{"formula": "clean Co(0001) single-crystal surface", "case": "ordered monolayer of the phosphonic acid C11H25O4P (R-PO(OH)2 → RPO3H* + ½ H2, R = 11-hydroxyundecyl), molecular coverage 4.76 nm⁻², 1 per periodic cell", "xc": "rev-vdW-DF2", "remark": "not checked against measurements; uncertain by about 0.2 μB", "change in spin moment of the ferromagnetic slab upon adsorption [μB per molecule]": 0.0}